Simulation summary

Within r²SCAN+rVV10, Fe_6 on clean Si(100)-p(2×2) with buckled dimers (lowest form found, unreacted with the surface) (remark: this method missed its lab check; an atom lies within the surface; the lowest form lies wholly beneath the top layer; includes a change of depth between the clusters; a larger cell may hold a lower, longer shape; rests on an intact structure that is metastable against reacting with the surface; its magnetic state differs between methods; the flat form isn't level) is found to have an energy to split into adsorbed clusters of 3 and 3 atoms of 1.41 eV.